formula; symmetry; case; functional; remark; surface energy σ [J/m^2]
Pb3MgS2Se2; R3m, No. 160; (11-20)-oriented surface, 10.3 Å thin film; r²SCAN; doubtful: it includes the strain energy of another functional's geometry; 0.42